Computed values

When GaVSi$_{2}$ [#129] is calculated with r²SCAN, the density is 4.83 g/cm³, the energy above competing phases is 204 meV/atom, the cohesive energy is 4.36 eV/atom and the states at Fermi level is 0.54 per eV per atom.

We ran r²SCAN on Nb6C [P21/m] (no spin) and found that its density is 8.34 g/cm³, its cohesive energy is 6.80 eV/atom and its states at Fermi level is 1.037 per eV per atom.

When AlCu$_{3}$As$_{2}$ [#8] (no spin) is calculated with r²SCAN+rVV10, the density is 6.11 g/cm³, the cohesive energy is 3.86 eV/atom and the states at Fermi level is 0.279 per eV per atom.

When Nb3C [C2/m] is calculated with r²SCAN, the density is 7.87 g/cm³, the energy above competing phases is 106 meV/atom, the cohesive energy is 7.07 eV/atom and the states at Fermi level is 0.53 per eV per atom.

We ran r²SCAN+rVV10 on NaGaSe2 [I4/mcm] and found that its density is 4.60 g/cm³, its energy above competing phases is 10 meV/atom and its cohesive energy is 3.39 eV/atom.

When IrO2 [I41/amd] is calculated with r²SCAN, the density is 9.03 g/cm³, the cohesive energy is 4.74 eV/atom and the states at Fermi level is 0.687 per eV per atom. Experiment gives IrO2 (P42/mnm) a density of 11.7 g/cm³. Experiment gives IrO2 (tetragonal, P42/mnm) a cohesive energy of 4.6736 eV per atom (0 K).

We ran r²SCAN on Cr$_{3}$CP [#63] and found that its density is 5.86 g/cm³, its energy above competing phases is 9 meV/atom, its cohesive energy is 4.53 eV/atom and its states at Fermi level is 0.23 per eV per atom.

We ran r²SCAN+U on Mo2NF3 [Amm2] and found that its density is 5.38 g/cm³ and its energy above competing phases is 237 meV/atom.

We ran r²SCAN+rVV10 on NaAl(CO$_{3}$)$_{2}$·10H$_{2}$O [#2] and found that its density is 1.85 g/cm³ and its cohesive energy is 4.13 eV/atom.

When AgRuV$_{2}$ [#129] (no spin) is calculated with r²SCAN, the density is 9.05 g/cm³, the cohesive energy is 4.89 eV/atom and the states at Fermi level is 0.575 per eV per atom.

When InZn$_{2}$Co [#59] is calculated with r²SCAN+rVV10, the density is 8.30 g/cm³, the energy above competing phases is 135 meV/atom, the cohesive energy is 2.67 eV/atom and the states at Fermi level is 0.30 per eV per atom.

We ran r²SCAN on Al3NbO6 [Cmcm] and found that its density is 4.50 g/cm³, its energy above competing phases is 65 meV/atom and its cohesive energy is 6.49 eV/atom.

We ran r²SCAN+U on WNi$_{2}$O$_{6}$ [#147] and found that its density is 5.59 g/cm³ and its energy above competing phases is 71 meV/atom.

We ran r²SCAN on Sc2VCr2Ge4 [Pnma] and found that its density is 6.04 g/cm³, its energy above competing phases is -8 meV/atom, its cohesive energy is 4.46 eV/atom and its states at Fermi level is 0.50 per eV per atom.

We ran r²SCAN on AlMoYC [#57] and found that its density is 5.62 g/cm³, its energy above competing phases is -2 meV/atom, its cohesive energy is 5.71 eV/atom and its states at Fermi level is 0.24 per eV per atom.

When FeNiB [Pnma] is calculated with r²SCAN, the density is 7.69 g/cm³, the cohesive energy is 5.43 eV/atom and the states at Fermi level is 0.377 per eV per atom.

When Zn$_{2}$IrMg [#225] is calculated with r²SCAN, the density is 10.00 g/cm³, the cohesive energy is 3.25 eV/atom and the states at Fermi level is 0.36 per eV per atom.

When RuCo$_{2}$Mg$_{3}$ [#227] is calculated with r²SCAN, the density is 5.06 g/cm³, the energy above competing phases is 82 meV/atom, the cohesive energy is 3.46 eV/atom and the states at Fermi level is 0.53 per eV per atom.

We ran r²SCAN+U on NiFe2SiO6 [P21/c] and found that its density is 4.43 g/cm³ and its energy above competing phases is 53 meV/atom.

When 1T-GeS2 [P-3m1] is calculated with vdW-DF-cx, the density is 3.88 g/cm³ and the energy above competing phases is 60 meV/atom. In the lab, GeS2 (orthorhombic, Fdd2) shows a density of 3.01 g/cm³ (298 K).

We ran r²SCAN+rVV10 on YNiTiS5 [R3] and found that its density is 3.61 g/cm³, its energy above competing phases is 86 meV/atom, its cohesive energy is 5.09 eV/atom and its states at Fermi level is 0.11 per eV per atom.

When YCr2Si2 [I4/mmm] is calculated with r²SCAN, the density is 4.88 g/cm³, the energy above competing phases is -89 meV/atom, the cohesive energy is 4.65 eV/atom and the states at Fermi level is 0.43 per eV per atom.

We ran r²SCAN on LaLiGe [#189] (no spin) and found that its density is 5.06 g/cm³, its cohesive energy is 3.91 eV/atom and its states at Fermi level is 0.017 per eV per atom.

We ran r²SCAN on AlOs$_{3}$Tc$_{4}$ [#187] and found that its density is 14.57 g/cm³, its energy above competing phases is 167 meV/atom, its cohesive energy is 6.69 eV/atom and its states at Fermi level is 0.66 per eV per atom.